{"formula": "ruthenium tetroxide", "sg": "C2/c", "xc": "vdW-DF", "electron effective mass [m0]": 2.42}
{"formula": "TiW2Al6", "sg": "C222", "case": "pressurized to 6 GPa", "xc": "r²SCAN", "atomic volume [Å^3/atom]": 15.0}
{"formula": "La5P4Sb", "sg": "R-3m", "xc": "HSE06", "electronic density of states near the Fermi level (within about 0.2 eV) [states/eV per atom]": 0.103}
{"formula": "zircon-type ScPO4", "sg": "I41/amd", "case": "+0.8% uniaxial strain along [100]", "xc": "r²SCAN", "c-axis lattice parameter [Å]": 5.790, "mass density [g/cm3]": 3.666, "mean NN distance [Å]": 1.640, "shortest Sc–X distance (X in the first shell) [Å]": 2.163, "maximum distance from Sc to its first-shell neighbors [Å]": 2.262, "⟨ε⊥⟩ [%]": -0.120, "experiment": "unstrained ScPO4 (tetragonal, I41/amd): a = 6.578, c = 5.79 Å, density 3.7 g/cm³"}
{"formula": "arsenopyrite-type rhodium diantimonide", "case": "under uniaxial strain of -1.2% in the [100] direction", "xc": "r²SCAN", "E_strained − E_unstrained [meV/atom]": 1.688, "uniaxial stress σ (positive in tension) [GPa]": -1.978}
{"formula": "Sn2Pb2GeSTe4", "sg": "Imm2", "case": "+0.5% biaxial strain in the (001) plane", "xc": "SevenNet-l3i5 (machine-learned potential)", "atomic volume [Å^3/atom]": 32.3}
{"formula": "In3Al2B2N7", "sg": "I4mm", "case": "pressurized to 9 GPa", "xc": "r²SCAN", "dilatation ΔV/V [%]": -6.100}
{"formula": "Pb3Ge3Si2", "sg": "R3m", "xc": "PET-OMat-S (machine-learned potential)", "formation enthalpy [eV/atom]": 0.24}